Computed values

r²SCAN gives Nd6ThSe8 (Fm-3m) (remark: 4f moments left out) a magnetization M of 0.00 μ_B/atom.

r²SCAN gives TiZr₂N (Immm) a magnetization M of 0.00 μ_B/atom.